Calculated properties

Crystal & Space group & Case & Theory & Result \\
\hline
ScLa2Zn3 & P4/mmm & - & r2SCAN & ρλ along the c-axis 25.40 10⁻¹⁶ Ω m² \\
Ba$_2$Zn$_2$SiSn & P-6m2 & - & r2SCAN & ρλ along the c-axis 141.4 10⁻¹⁶ Ω m² \\
Nb2Ag & I4/mcm & - & PBEsol & ρλ along the c-axis 12.88 10⁻¹⁶ Ω m²; ν$_{VRH}$ 0.379; longitudinal wave speed c$_L$ in a polycrystal 5.064 km/s; v$_t$ (polycrystal) 2.234 km/s; Debye temperature from elastic constants 287.7 K \\
La2Ag2SiZn & P3m1 & on the lattice of La2Ag2SiSn & r2SCAN & ρλ along the c-axis 12.88 10⁻¹⁶ Ω m² \\
V2Cu2C & R-3m & on the lattice of V2Pd2C & r2SCAN & ρλ along the c-axis 12.77 10⁻¹⁶ Ω m² \\
Sr$_2$CaAl$_3$ & P4/mmm & - & PBEsol & ρλ along the c-axis 17.41 10⁻¹⁶ Ω m² \\
hexagonal close-packed aluminum & - & - & r2SCAN & ρλ along the c-axis 4.513 10⁻¹⁶ Ω m² \\
LuCo$_3$B$_2$ & P6/mmm & - & PBEsol & ρλ along the c-axis 4.636 10⁻¹⁶ Ω m² \\
Ti$_2$O (dititanium oxide) & P4$_2$/mnm & - & PBEsol & ρλ along the c-axis 10.63 10⁻¹⁶ Ω m² \\
Pd2AgZn & P4/mmm & - & PBEsol & ρλ along the c-axis 10.77 10⁻¹⁶ Ω m² \\
Pt3Cu & I4/mmm & - & r2SCAN & ρλ along the c-axis 9.723 10⁻¹⁶ Ω m²; relative energy E$_{rel}$ (reference: Cmmm structure) 43.18 meV per atom \\
TiZrC$_2$ & R-3m & - & r2SCAN & ρλ along the c-axis 24.12 10⁻¹⁶ Ω m² \\
Sc$_3$ZnAl$_2$ & P4/mmm & - & r2SCAN & ρλ along the c-axis 28.23 10⁻¹⁶ Ω m² \\
Zn$_2$AgGa & P4/mmm & - & PBEsol & ρλ along the c-axis 8.385 10⁻¹⁶ Ω m² \\
ZnLaPt & P4/nmm & - & r2SCAN & ρλ along the c-axis 37.29 10⁻¹⁶ Ω m² \\
Pd$_2$Si (palladium silicide) & P4/nmm & - & r2SCAN & ρλ along the c-axis 36.99 10⁻¹⁶ Ω m² \\
Zr$_4$AgZn & P4/mmm & constrained to the Ti$_4$AgZn lattice & PBEsol & ρλ along the c-axis 15.23 10⁻¹⁶ Ω m² \\
PdIr$_2$Si$_2$ & P-3m1 & - & r2SCAN & ρλ along the c-axis 15.66 10⁻¹⁶ Ω m² \\
ZnIr2Sn2 & P-3m1 & on the lattice of MgIr2Sn2 & PBEsol & ρλ along the c-axis 20.52 10⁻¹⁶ Ω m² \\
SrCd$_2$Sn$_2$ & I4/mmm & - & PBEsol & ρλ along the c-axis 13.52 10⁻¹⁶ Ω m² \\
LaZr$_2$Ir$_2$ & I4/mmm & - & r2SCAN & ρλ along the c-axis 21.38 10⁻¹⁶ Ω m² \\
Ag5Si & P-62m & - & r2SCAN & ρλ along the c-axis 9.528 10⁻¹⁶ Ω m² \\
LaIrGe & P6$_3$/mmc & - & PBEsol & ρλ along the c-axis 14.82 10⁻¹⁶ Ω m²; Hill-averaged shear modulus G$_H$ 24.20 GPa; VRH Young's modulus 67.60 GPa; elastic stiffness constant C$_{11}$ 177.3 GPa; elastic stiffness constant C$_{12}$ 148.9 GPa; elastic stiffness constant C$_{13}$ 79.75 GPa \\
LuO (lutetium monoxide) & P6$_3$/mmc & constrained to the ScO lattice & PBEsol & ρλ along the c-axis 5.918 10⁻¹⁶ Ω m² \\
Au$_2$In$_3$Ag & P-4m2 & - & PBEsol & ρλ along the c-axis 11.71 10⁻¹⁶ Ω m² \\
LaAu$_2$Cd$_2$ & I4/mmm & constrained to the LaAu$_2$Ag$_2$ lattice & PBEsol & ρλ along the c-axis 14.12 10⁻¹⁶ Ω m² \\
CaRu2SiGe & I4mm & - & r2SCAN & ρλ along the c-axis 42.60 10⁻¹⁶ Ω m² \\
Sc3RuAg2 & P4/mmm & - & r2SCAN & ρλ along the c-axis 9.456 10⁻¹⁶ Ω m² \\
NbNiSi & P4/nmm & - & r2SCAN & ρλ along the c-axis 6.505 10⁻¹⁶ Ω m² \\
BaPtSn$_3$ & I4mm & constrained to the BaPtGe$_3$ lattice & PBEsol & ρλ along the c-axis 21.62 10⁻¹⁶ Ω m² \\
CaAgCu & P4/nmm & - & PBEsol & ρλ along the c-axis 32.46 10⁻¹⁶ Ω m² \\
CaCd2Ag2 & I4/mmm & on the lattice of CaAu2Ag2 & PBEsol & ρλ along the c-axis 10.08 10⁻¹⁶ Ω m² \\